Calculated properties

Ba₃ScHf₂O₉ in P-3m1, No. 164, neutral Hf vacancy defect, 30-atom supercell, referenced to the pure elements; r2SCAN+D3(BJ)-ATM+SOC; formation energy 19.24 eV